Computed values

crystal  space group  system  functional  DOS within ~0.4 eV of E$_F$ [states/eV per atom]
trigonal Pt1 S1 Se3 Sn1  No. 156  neutral S-site vacancy (V$_{S}$), supercell size: 24 atoms  PBE+D3(BJ)  0.202
rhombohedral Ge5 Sn3  No. 146  Si at the Ge position (Si$_{Ge}$) (next to 4 Ge), 1 in every 20 substituted  PBE+rVV10L  0.367